Computed values

crystal & symmetry & case & functional & result \\
\hline
SrErCuS3 & Cmcm & (130) surface, ending in Cu over SrS & r²SCAN & Cu surface-atom displacement along the outward normal, referenced to the slab center -0.45 Å \\
(101) BaGa$_4$ surface & I4/mmm & a half layer of Ba termination above Ga & r²SCAN & Ba surface-atom displacement along the outward normal, referenced to the slab center -0.13 Å \\
Lu3AlO6 & R-3 & (21-34) surface, ending in LuO over LuO2 & r²SCAN & O surface-atom displacement along the outward normal, referenced to the slab center -0.07 Å; Lu surface-atom displacement along the outward normal, referenced to the slab center -0.28 Å \\
ZrFe2Si2 & I4/mmm & (103) surface, ending in Fe over Si & r²SCAN & Fe surface-atom displacement along the outward normal, referenced to the slab center -0.35 Å \\
(001) ThBi$_2$ surface & P4/nmm & Bi termination above Th & r2SCAN+rVV10 & Bi surface-atom displacement along the outward normal, referenced to the slab center 0.04 Å \\
(30$\bar{2}$) CrV$_3$Se$_6$ surface & P$\bar{1}$ & CrV$_3$Se$_6$ termination above CrV$_3$Se$_6$ & r²SCAN & Cr surface-atom displacement along the outward normal, referenced to the slab center -0.33 Å \\
(100) TmCoGa$_5$ surface & P4/mmm & a half layer of Ga termination above TmCoGa$_2$ & r²SCAN & Ga surface-atom displacement along the outward normal, referenced to the slab center -0.01 Å \\
(10$\bar{1}$1) CaRu$_2$O$_6$ surface & P$\bar{3}$1m & O termination above O and Ru & r²SCAN & O surface-atom displacement along the outward normal, referenced to the slab center 0.00 Å \\